Q: What does GFN1-xTB (tight binding) give for AlGa7P4As4 (P3m1, No. 156)?
A: The G_VRH is 33.80 GPa, the Hill-averaged Young's modulus is 86.16 GPa, the C11 is 113.0 GPa, the C12 is 45.21 GPa, the C13 is 30.68 GPa and the C33 is 134.0 GPa.

Q: What does PET-OMat-S (machine-learned potential) give for the (10-10) surface of CuZr6Te2 (P-62m, No. 189) (13.1 Å film)?
A: The surface energy is 1.08 J/m2.

Task: estimate the PBEsol result for F substituting for O (2-fold site) in PdHgRh2O6 (Cmmm) (1 in 18).
Answer: density of states N(E) averaged over approximately EF ± 0.4 eV 0.586 states/eV per atom

Q: What does r²SCAN give for Sr2ZnGa4Al3 (P-4m2)?
A: The unit-cell edge length a is 4.370 Å and the c lattice constant is 10.96 Å.

Q: What does PBEsol give for the (1 0 0) surface of Sn2SbSe4 (Fdd2, No. 43) (10.4 Å film)?
A: The surface energy is 0.34 J/m2.

Task: estimate the WC result for the (0 1 0) surface of Ga6NiCo5 (Cmmm, No. 65) (6.0 Å film) (remark: doubtful: it includes the strain energy of another functional's geometry).
Answer: surface energy 1.68 J/m2

Task: estimate the r²SCAN result for the (11-20) surface of Ag2AuPt (P-6m2, No. 187) (4.2 Å film).
Answer: mean nearest-neighbour (NN) spacing 2.741 Å, film thickness t from the outermost nuclear positions 2.852 Å and shortest nearest-neighbor distance 2.477 Å

Task: estimate the r²SCAN result for In4Ir6Sc3Zr (Pm, No. 6).
Answer: formation energy from the elements -0.71 eV per atom

Task: estimate the HSE06 result for SrAs2S4 (P1).
Answer: computed maximum bandgap in the neighbourhood of the Fermi energy 2.178 eV and computed energy separation between the highest filled and lowest empty states 2.178 eV

Q: What does vdW-DF2 give for NiPt3O8 (R-3m, No. 166)?
A: The computed min. direct gap is 0.599 eV.

Task: estimate the SevenNet-0 (machine-learned potential) result for Y4CaSrO8 (Amm2, No. 38).
Answer: G_VRH 38.87 GPa, Hill-averaged Young's modulus 104.3 GPa, maximum phonon frequency at Γ (simulation cell) 575.9 cm⁻¹, ΔE_mix vs. Cmcm SrY2O4 and Cmcm CaY2O4 1.292 meV per atom, Poisson's ratio (Hill) 0.342 and polycrystalline longitudinal sound velocity 5.768 km/s

Q: What does HSE06 give for Ge_Si in FeCo2Si (Fm-3m, No. 225) (1 in 8)?
A: The density of states N(E) averaged over approximately EF ± 0.4 eV is 0.113 states/eV per atom, the spin polarisation near the Fermi level is 99.81 %, the total spin magnetic moment of the cell is 48 μB and the largest atomic spin magnetic moment is 3.314 μB.

Task: estimate the HSE06 result for the (1 0 0) surface of Sr2RaF6 (I4/mmm, No. 139) (8.4 Å film).
Answer: computed band gap Eg 7.05 eV

Q: What does HSE06 give for Li_i^{0} in GaMnInF6 (P312, No. 149) (27-atom cell, from the pure elements) (remark: doubtful: it includes the strain energy of another functional's geometry)?
A: The formation enthalpy is -0.42 eV.

Q: What does r2SCAN+D3(BJ)-ATM give for the (1 1 0) surface of RhTi2 (I4/mmm, No. 139) (6.4 Å film)?
A: The density of states N(E) averaged over approximately EF ± 0.2 eV is 1.217 states/eV per atom.

Task: estimate the r2SCAN+D3(BJ) result for Sc2AsPS8 (P1, No. 1).
Answer: hole eff. mass (directional harmonic avg.) 1.390 m0 and ΔE_mix vs. P-1 ScPS4 and P-1 ScAsS4 2.459 meV per atom